DFT results

At the r²SCAN level, Al2 Hg1 [Fm-3m] shows a density of states within about 0.2 eV of the Fermi level of 0.231 states/eV per atom and a mean Fermi velocity of 10.64 10⁵ m/s.
At the MN15-L level, B1 C1 Na1 [P-6m2] (remark: doubtful: the gap is so narrow that the bands may be inverted) shows a hole mass (harmonic mean over directions) of 0.370 m_e.
According to DD-RSH-CAM, rhombohedral double perovskite Ba2BiSbO6 has a calculated smallest direct gap of 4.902 eV.
At the mBEEF level, Br5 Mo1 Na2 O1 [I4mm] (remark: not the ground state; doubtful: it relaxed to a cell whose proportions differ from the given one's by over 8%) shows a net magnetic moment of 0.11 μB/atom.